Simulation summary

BaSrIr2Rh4In8 (P2/m) by r²SCAN => density of states within about 0.4 eV of the Fermi level 0.506 states/eV per atom, energy of mixing from BaIrRh2In4 and SrIrRh2In4 in the R-3m structure 1.403 meV/atom
Ta2VMoC2 (P3m1), neutral vanadium antisite on the molybdenum site, supercell size: 24 atoms by r²SCAN => density of states within about 0.4 eV of the Fermi level 0.407 states/eV per atom
ZnSnBi2 (I-42d) by HSE => density of states within about 0.4 eV of the Fermi level 0.067 states/eV per atom
CaCu11Si (P-1), neutral Cu vacancy (next to 1 Ca, 12 Cu and 1 Si), 26-atom cell by GGA-PBEsol => density of states within about 0.4 eV of the Fermi level 0.332 states/eV per atom
Ir2ZnGa (Fm-3m), Si substituting for Ga, 1 in 8 by r²SCAN => density of states within about 0.4 eV of the Fermi level 0.244 states/eV per atom
Co2Al5 (P63/mmc), As substituting for Co (12-fold site), 1 in 8 by OFR2 => density of states within about 0.4 eV of the Fermi level 0.306 states/eV per atom
ScFe3 (R-3m), neutral Fe_Sc (20-fold site), supercell size: 36 atoms by r²SCAN => density of states within about 0.4 eV of the Fermi level 0.677 states/eV per atom, spin polarisation near the Fermi level -53.61 %, net spin moment of the cell 62.31 μB, largest spin moment on one atom 3.292 μB
β-CoGa, W_Ga, 1 in every 16 substituted by MS-PBEl => density of states within about 0.4 eV of the Fermi level 0.448 states/eV per atom, spin polarisation near the Fermi level 31.04 %, net spin moment of the cell 8.124 μB, largest spin moment on one atom 0.695 μB
TaMoC2 (P-6) by r²SCAN => density of states within about 0.4 eV of the Fermi level 0.296 states/eV per atom
Sr4GaBi (C2/c), In_Bi, 1 in every 4 substituted by HISS => density of states within about 0.4 eV of the Fermi level 0.502 states/eV per atom
Heusler TiCo2Sn (Fm-3m), Mo_Ti, 25% Mo doping by GGA-PBEsol => density of states within about 0.4 eV of the Fermi level 0.853 states/eV per atom, spin polarisation near the Fermi level -21.27 %, net spin moment of the cell 8.997 μB, largest spin moment on one atom 1.022 μB
Hf2MnNi9 (P4/mmm), neutral Mn_Hf, supercell size: 48 atoms by GGA-PBEsol => density of states within about 0.4 eV of the Fermi level 0.826 states/eV per atom, spin polarisation near the Fermi level 17.54 %, net spin moment of the cell 21.33 μB, largest spin moment on one atom 3.329 μB
InGa5N4As2 (Cm), neutral Vac_N (site 2 of 4), supercell size: 36 atoms by HSE => density of states within about 0.4 eV of the Fermi level 0.088 states/eV per atom
SnGe7 (Pm), P_Ge (site 14 of 14), 3.57% P doping by GGA-PBEsol => density of states within about 0.4 eV of the Fermi level 0.157 states/eV per atom
Ta2Ti3NbMo10 (Amm2) by r²SCAN => density of states within about 0.4 eV of the Fermi level 0.839 states/eV per atom, energy of mixing from TaNb2Mo5 and TaTi2Mo5 in the I4/mmm structure -5.438 meV/atom
LaFeCoB2 (I-4m2) by HISS (remark: doubtful: the average over energy may be far from the value at the Fermi level itself, and can even change the other way) => density of states within about 0.4 eV of the Fermi level 0.232 states/eV per atom